Calculated properties

Calculations on ZnScY2O in P4/mmm, tetragonal with r2SCAN yield a magnitude of the O quadrupole coupling constant of 0.191 MHz and a highest pure quadrupole resonance frequency of oxygen of 0.057 MHz. Calculations on Pd2LaAsP in P4/nmm, tetragonal with r2SCAN yield a magnitude of the As quadrupole coupling constant of 87.0 MHz, a highest pure quadrupole resonance frequency of arsenic of 43.5 MHz, a main component Vzz of the EFG tensor at P of 0.60 ×10²¹ V/m² and an electric field gradient asymmetry η at the phosphorus nucleus of 0.00. Calculations on Zn3Au6Sr2 in R-3c, rhombohedral with r2SCAN yield a magnitude of the Zn quadrupole coupling constant of 11.6 MHz and a highest pure quadrupole resonance frequency of zinc of 3.12 MHz. With r2SCAN, we obtain for Zr2Zn2Ga in Cmmm a magnitude of the Zn quadrupole coupling constant of 10.6 MHz, a highest pure quadrupole resonance frequency of zinc of 2.87 MHz, a main component Vzz of the EFG tensor at Ga of 6.59 ×10²¹ V/m², an electric field gradient asymmetry η at the gallium nucleus of 0.89, a magnitude of the Ga quadrupole coupling constant of 27.3 MHz and a highest pure quadrupole resonance frequency of gallium of 15.3 MHz. With r²SCAN+U, we obtain for Cu2CoSeO6 in C2/c a magnitude of the Co quadrupole coupling constant of 105 MHz, a highest pure quadrupole resonance frequency of cobalt of 22.0 MHz, a main component Vzz of the EFG tensor at Se of 7.29 ×10²¹ V/m² and an electric field gradient asymmetry η at the selenium nucleus of 0.76. Calculations on CoMnCaGe2 in I-4m2, tetragonal with r2SCAN yield a magnitude of the Mn quadrupole coupling constant of 9.69 MHz, a highest pure quadrupole resonance frequency of manganese of 2.91 MHz, a main component Vzz of the EFG tensor at Co of -2.41 ×10²¹ V/m², an electric field gradient asymmetry η at the cobalt nucleus of 0.00, a magnitude of the Co quadrupole coupling constant of 24.4 MHz and a highest pure quadrupole resonance frequency of cobalt of 5.24 MHz. Calculations on Hf2MnCaN4 in Cmcm, orthorhombic with r2SCAN yield a magnitude of the Mn quadrupole coupling constant of 10.8 MHz, a highest pure quadrupole resonance frequency of manganese of 3.21 MHz, a main component Vzz of the EFG tensor at Hf of 8.25 ×10²¹ V/m², an electric field gradient asymmetry η at the hafnium nucleus of 0.23, a magnitude of the Hf quadrupole coupling constant of 672 MHz and a highest pure quadrupole resonance frequency of hafnium of 143 MHz. Calculations on GaCu4Ge in Imma, orthorhombic with r2SCAN yield a magnitude of the Ge quadrupole coupling constant of 51.4 MHz and a highest pure quadrupole resonance frequency of germanium of 8.08 MHz.